Computed values

1. orthorhombic HfO2 (space group Pbca, antipolar), in-plane lattice fixed to the polar phase's (001) plane at +2% biaxial strain, most stable orientation of this phase: HSE06 on r²SCAN+rVV10 geometries (remark: not checked against measurements) highest filled level relative to the polar Pca21 film's (aligned at the anions) -0.13 eV, lowest empty level relative to the polar Pca21 film's (aligned at the anions) -0.29 eV
2. amorphous phase of ZrO2, one N2 molecule, at the bottleneck of one simulation cell, centered 1.51 Å from the nearest atom of the unperturbed glass, shortest guest–host contact N···O 2.03 Å: r²SCAN+rVV10 (remark: not checked against measurements; a learned potential made the glass; for the intact gas, which may also react with the glass; one of the path's saddles is unconfirmed, so the barrier may be too low; a lower path may be missing) barrier to permeation (highest point of the easiest path through the glass, relative to the free gas) 4.98 eV, barrier to diffusion (highest point of the easiest path through the glass, relative to the lowest site) 3.40 eV, zero-point correction to the barrier to permeation 0.08 eV
3. amorphous InGaZnO_x (In/Ga/Zn molar ratio 3/1/2), Zn atom (bonded to 4 O; 2.82 Å from the defect) at interstitial H (charge -1; as H on metal; nearest metals In at 1.8 Å, Zn at 1.8 Å, In at 2.8 Å, Zn at 2.8 Å and Zn at 3.0 Å): LAK on r²SCAN geometries (remark: such values missed their lab check; a learned potential made the glass; usually not the lowest form at this charge; includes a lasting rearrangement of the glass) quadrupole coupling C_Q of ⁶⁷Zn -16.9 MHz
4. amorphous In-Ga-Zn oxide (In:Ga:Zn = 3:2:1), Ga atom (neighbours O at 1.80, 1.89 and 1.90 Å; nearest metal Zn at 2.66 Å; 1.83 Å from the defect) with the most spin in its sphere at an O vacancy holding one H (charge 0; as H on metal; the missing O was bonded to 1 Ga and 3 Zn; nearest metals Zn at 1.7 Å, Ga at 1.8 Å, Zn at 2.0 Å, In at 3.2 Å and Ga at 3.5 Å): HSE06 on r²SCAN geometries (remark: a learned potential made the glass; this form is never the stable one in HSE06) net s spin on the atom (in its PAW sphere) 0.091 electrons, net p spin on the atom (in its PAW sphere) 0.119 electrons, net d spin on the atom (in its PAW sphere) 0.012 electrons